Calculated properties

[HSE] interstitial H near the SiO2/GaN(1-100) interface, 3.3 Å into the amorphous SiO2 from interface 1, bonded to 1 O at charge +1, bonded to 1 Si at charge -1 (remark: one site in one model; one charge is only metastable; its depth differs with its charge; this method missed its lab check): (+1/-1) charge transition level above the a-SiO2 VBM = 4.24 eV, depth of the (+1/-1) defect level below the conduction band edge of amorphous SiO2 = 3.24 eV
[rev-vdW-DF2] amorphous InGaZnO4 with 6.9 OH per nm², band of the Ga-O stretch of O bonded to Ga and Si (the higher in wavenumber of 2 such; one mode per cell) at the reacting site after the step O-H* + O-Si(SiCl3)Cl2* → (O)2Si(SiCl3)Cl* + HCl (earlier: Si2Cl6 binds at O-H and loses Cl as HCl; SiCl3 = trichlorosilyl), 1.2 nm² cell (remark: such values missed their lab check in r2SCAN+rVV10; one small patch, and a learned potential made the glass; the product may have lower forms): harmonic wavenumber = 571 cm⁻¹
[LAK on r²SCAN geometries] a-In-Zn-O (cation ratio In:Zn = 1:1), O atom (bonded to 4 In; 3.00 Å from the defect) at an O vacancy (charge 0; the missing O was bonded to 2 In and 2 Zn; nearest metals In at 1.7 Å, In at 2.0 Å, Zn at 2.1 Å, Zn at 2.5 Å and In at 3.6 Å) (remark: such values missed their lab check; a learned potential made the glass): C_Q(¹⁷O) = -1.72 MHz
[r²SCAN on r²SCAN+rVV10 geometries] unfunctionalized (0001) face of hexagonal La2O3, O atom (bonded to H and C, and to La of the surface) of intact adsorbed acetic acid, coverage 0.83 per nm² (remark: at best metastable, as a reacted form is lower): ground-state QTAIM charge of O = -1.18 e
[GGA-PBEsol] hydroxylated α-cristobalite SiO2(101) (single silanols, 4.9 OH/nm²), band of the antisymmetric Ti-Cl stretch of Cl bonded to Ti (mixed with the bend of OH bonded to Hf and Ti; Hf-O stretch of OH bonded to Hf and Ti; the higher in wavenumber of 2 such; one mode per cell) at the reacting site after the step Hf-O-H* + TiCl4 → Hf-O-TiCl3* + HCl (earlier: HfCl4 binds at O-H and loses Cl as HCl, then H2O replaces the grafted group's Cl with OH, releasing HCl (three times)), 1.6 nm² cell (remark: the product may have lower forms): mean length of the bonds involved in the stretch = 2.208 Å
[rev-vdW-DF2] the reaction SiCl2F2* → SiCl2F* + F* on Si/Ti-terminated Ti5Si3(0001) (remark: not checked against measurements; the program warned about an electronic state): reaction energy at infinite separation of the adsorbed species = -1.50 eV
[r²SCAN] elemental silicon-I, Pt-Li pair (Pt_{Si}–Li_{i}), charge +1, C3v symmetry, atom: the defect's Li, with 9 Si and 1 Pt as neighbours (remark: the ground state's spin is unsure): largest eigenvalue of the on-site force-constant matrix (all other atoms held fixed) = 4.79 eV/Å², middle eigenvalue of the on-site force-constant matrix with all other atoms held fixed = 4.37 eV/Å², on-site force constant along the softest direction (all other atoms fixed) = 4.35 eV/Å²
[ωB97M-V/C-PCM//B3LYP-D4] conversion of H2O2 and Cd(OH)(TeH)(H2O)2 to H2O and Cd(OH)(OTeH)(H2O)2 in an aqueous medium, undissociated molecules at 1 mol/L in pure water, no explicit solvent (remark: checked against only a few measurements): Gibbs free energy of reaction at 25 °C = -132.1 kJ mol⁻¹
[HSE] wurtzite GaN (P63mc), Be on Ga's site next to a vacancy of N, net spin 1 μB at charge +1 and 0 μB at charge 0 (remark: one charge is never the lowest (negative U); such values missed their lab check): Franck–Condon shift dFC in charge state +1, from the geometry of charge state 0 = 0.88 eV, Huang-Rhys parameter for charge state +1, from the relaxed geometry of charge state 0 = 36, effective phonon energy at charge +1, +1/0 configuration coordinate = 22 meV, Franck–Condon shift dFC in charge state 0, from the geometry of charge state +1 = 0.99 eV, Huang-Rhys parameter for charge state 0, from the relaxed geometry of charge state +1 = 36, effective phonon energy at charge 0, +1/0 configuration coordinate = 25 meV
[binary-encounter-Bethe (BEB) theory on G0W0 levels//ωB97X-D3(BJ)] gaseous RhF2(NH2), name: amidodifluororhodium (remark: not checked against measurements; a ground state's spin is unsure): electron-impact total ionization cross section (TICS) at 12 eV = 0.267 Å², electron-impact total ionization cross section (TICS) at 15 eV = 1.15 Å², electron-impact total ionization cross section (TICS) at 20 eV = 3.29 Å², electron-impact total ionization cross section (TICS) at 30 eV = 6.50 Å², electron-impact total ionization cross section (TICS) at 50 eV = 9.55 Å², electron-impact total ionization cross section (TICS) at 70 eV = 10.6 Å²
[PBEsol ΔSCF on r²SCAN geometries] baddeleyite-type hafnium dioxide, W-Y pair (WHf–YHf), charge +1, atom: Y with 7 O at 2.15 to 2.37 Å, part of the defect (remark: such values missed their lab check, which had only other elements): Y 3d binding energy minus that of yttrium substituting for hafnium in charge state -1 = 0.59 eV
[HSE] monoclinic ZrO2 (P21/c), Cl on O's site next to Sr on Zr's site, charge -2, spin 1/2, on the O site with 3 Zr at a mean 2.09 Å, about C1 symmetry, nucleus: O with 4 Zr at 2.11 to 2.40 Å, 2.14 Å from the atom with the most spin: oxygen-17 hyperfine interaction tensor eigenvalue closest to zero = 6.64 MHz, intermediate-magnitude principal value of the ¹⁷O hyperfine tensor = -9.13 MHz, ¹⁷O A-tensor eigenvalue of largest magnitude = 10.1 MHz, core-polarisation term of the isotropic ¹⁷O HFCC = 1.98 MHz
[HSE06 at r²SCAN's lattice] zinc-blende GaAs (F-43m), Be on Ga's site next to a vacancy of Ga, charge -1, Cs symmetry, local vibrational mode: the 2nd highest of 3 (remark: the ground state's spin is unsure): harmonic vibrational frequency (64-site supercell, single k-point) = 489 cm⁻¹
[GGA-PBEsol] Cu (copper) (Fm-3m, no. 225), adsorbed Si* on the (100) facet, unreconstructed, with the step along [011], on the vicinal (9 -1 1) surface with terraces 11.4 Å wide, one Si per 7.6 Å of step, with Si in the terrace's middle, bonded to 4 Cu of the terrace (remark: converged only to about 0.04 eV): ΔΦ relative to the clean surface = 0.11 eV
[rev-vdW-DF2] uncoated rutile-phase TiO2(110), ordered monolayer of the phosphonic acid C10H6F17O3P (R-PO(OH)2 → RPO3H* + H*, R = 1H,1H,2H,2H-perfluorodecyl, H* on a surface anion), 2.09 molecules per nm², 2 per cell (remark: this kind of calculation missed its lab check; sensitive to the slab's thickness): molecular layer thickness, taken as the vertical distance from the uncoated surface's top atom to the layer's top atom, H not counted = 9.3 Å
[r²SCAN] a-Ga-Zn-O (cation ratio Ga:Zn = 1:2), Ga atom (bonded to 4 O at 1.83 to 1.89 Å) (the lower in coupling of 2 such), defect-free, quenched sample 5 (remark: such values missed their lab check; a learned potential made the glass): NQCC C_Q for Ga-71 = -7.1 MHz, asymmetry ηQ of the quadrupole coupling tensor = 0.72